| Formula | Symmetry | Case | Functional | Remark | Formation enthalpy [eV/atom] | observed |
|---|---|---|---|---|---|---|
| Fe2Pd7 | Fmmm | spin-polarized, FM | BEEF-vdW | doubtful: it includes the strain energy of another functional's geometry | -0.1 | - |
| Pd2Au3AgIn3 | P-62m | - | LDA | doubtful: it includes the strain energy of another functional's geometry | -0.2 | - |
| ZrTaGaC | P-3m1 | - | WC | doubtful: it includes the strain energy of another functional's geometry | -0.7 | - |
| TaW2Mo5 | P4/mmm | - | MS1 | - | -0.1 | - |
| CoPd4Ni2Ag | P4mm | - | MACE-MPA-0 (machine-learned potential) | - | 0.0 | - |
| Y3GeS2 | C2/c | - | MACE-MPA-0 (machine-learned potential) | - | -1.7 | - |
| Cd2MnPN4 | Fmm2 | - | r2SCAN | - | -0.2 | - |
| Nb2Al | I4/mmm | - | RPA@r2SCAN | - | -0.2 | - |
| VMo2NbO8 | P2/m | - | r2SCAN | - | -2.4 | - |
| ordered Rb0.5Li1.5S | C2/m | - | AM05 | - | -1.2 | - |
| TaNi7 | P-6m2 | - | PBEsol | - | -0.2 | - |
| Ba6SSe3Te2 | C2/m | - | HSE06 | - | -2.2 | - |
| Hf5Zn3 | P4/mmm | - | N12 | - | -0.2 | - |
| TiCr2Pd9 | P4/mmm | - | MACE-MPA-0 (machine-learned potential) | - | -0.3 | - |
| TaWSn2S8 | P3m1 | - | r2SCAN+D3(BJ) | - | -0.6 | - |
| CoCuAl | I4mm | - | PBEsol | - | -0.2 | - |
| CuCo2Sn2 | Pmma | - | PBEsol | - | -0.1 | - |
| cesium hexabromobismuthate(III) (Cs3BiBr6) | Fm-3m | - | r2SCAN | - | -1.7 | - |
| ZrFe2In5 | I4/mmm | - | PBEsol | - | 0.0 | - |
| KInSe2 | I-42d | - | RPA@r2SCAN | - | -1.0 | - |
| ordered CdSe0.6Te0.4 | R-3m | - | PBEsol | - | -0.4 | - |
| TiVSnS6 | R3 | - | rev-vdW-DF2 | - | -0.9 | - |
| Pb4Cd4S7Se | P3m1 | - | MACE-MPA-0 (machine-learned potential) | - | -0.5 | - |
| LiRhSi2 | P4/nmm | - | HSE06 | - | -0.5 | - |
| ordered SnSe0.5Te0.5 | Pmn2_1 | - | MACE-MPA-0 (machine-learned potential) | doubtful: it includes the strain energy of another functional's geometry | -0.3 | - |
| Ta3Nb2CN4 | P3m1 | - | HSE06 | - | -1.1 | - |
| B1 yttrium monosulfide | - | - | PET-OMat-S (machine-learned potential) | - | -2.0 | - |
| L12 ZrPt3 | Pm-3m | - | HSE06 | doubtful: it includes the strain energy of another functional's geometry | -1.2 | ZrPt3 (P63/mmc): formation enthalpy -552 kJ/mol (298 K) |
| W2Mo2SeTe7 | P3m1 | - | rev-vdW-DF2 | - | -0.2 | - |
| Ga2Te2ClBr | Cm | - | MS-PBEl | doubtful: it includes the strain energy of another functional's geometry | -0.6 | - |
| VNbWRu3 | P4mm | - | MACE-MPA-0 (machine-learned potential) | - | -0.1 | - |
| CrRh4 | I4/m | - | r2SCAN | - | -0.1 | - |